Computed values

formula; space group; functional; result
W4Mo; Fmmm, #69; BLYP; DOS near EF (about ±0.2 eV) 0.536 states/eV per atom
TaW4; I4/m, #87; hybrid DFT (HSE06); DOS near EF (about ±0.2 eV) 0.295 states/eV per atom
1T-tantalum diselenide; P-3m1, #164; AM05+SOC; DOS near EF (about ±0.2 eV) 0.549 states/eV per atom
SrCdCu2As2; P-3m1, #164; DFT (PBEsol); "DOS near EF (about ±0.2 eV) 0.131 states/eV per atom; isotropic shear modulus μ (Hill approximation) 23.65 GPa; Young's modulus (Voigt–Reuss–Hill average) 64.15 GPa; C11 158.9 GPa; C12 63.36 GPa; C13 45.09 GPa"